First-principles data

We ran r2SCAN meta-GGA on AgCuSiTe3 (Cc) and found that its crystallographic density Dx is 5.75 g/cc, its ΔE vs. competing phases is 21 meV/atom and its cohesive energy per atom is 3.14 eV atom⁻¹.
When Ti2Nb2Te (P4/nmm) is calculated with r²SCAN+rVV10, the crystallographic density Dx is 6.88 g/cc, the cohesive energy per atom is 5.45 eV atom⁻¹ and the total DOS at the Fermi energy is 0.873 per eV per atom.
When CaCo2O4 (P2/m) is calculated with r2SCAN meta-GGA, the bulk modulus is 165 GPa.
We ran anisotropic Eliashberg theory in r²SCAN on ZrTiN2 (R-3m) (spin-orbit: if heavy) and found that its Tc (anisotropic Eliashberg, r2SCAN, any SOC correction included) is 13.0 K.
When the (100) surface of Sc4SbI5 (C2/m) is calculated with DFT (PBEsol), the vacuum work function is 3.0 eV.
We ran a fit to the RPA's screening (on r²SCAN's bands) on NaCuAl2Te4 (C2/m) and found that its inverse screening length is 1.13 Å⁻¹.
When ZnTi3O7(11-20) surface (R3) is calculated with r2SCAN meta-GGA, the surface energy is 0.9 J/m².
When RbTaVO5F (Cc) is calculated with DD-r²SCANH with spin-orbit coupling, the calculated E_gap is 4.5 eV.